We ran r2SCAN on a sheet of Sn$_{3}$Se$_{4}$S$_{2}$ (+2% uniaxial strain in its plane, at right angles to a shortest lattice vector, other dimensions held) and found that its mean distance to the closest neighbouring atom is 2.642 angstrom, its geometric thickness (center to center of the outermost atoms) is 3.154 angstrom, its minimum distance from S to its nearest neighbors is 2.597 angstrom and its longest S bond length in the first coordination shell is 2.602 angstrom.